Calculated properties

According to PBEsol on r2SCAN geometries, O interstitial at the (111) coherent twin boundary in ruthenium (Fm3̄m, cubic) (remark: not checked against measurements) has a segregation energy for the most stable site in the planar fault, with negative values meaning binding of 0.217 eV and a minimum segregation energy among sites near the fault, negative if attractive of 0.106 eV.
According to r2SCAN+rVV10, MoOCl4 adsorbed on a full inhibitor layer of ethanol (bound by EtOH + OH* → C2H5O* + H2O; 3.4 per nm²), less one molecule per cell, on amorphous SiO₂ surface bearing 4.1 OH groups per nm² (surface cell area 1.45 nm²) (remark: not checked against measurements; one patch of a glass that a learned potential made; the slab has a lower form) has a ΔE_ads for the molecularly adsorbed state (negative = stable) of -1.00 eV.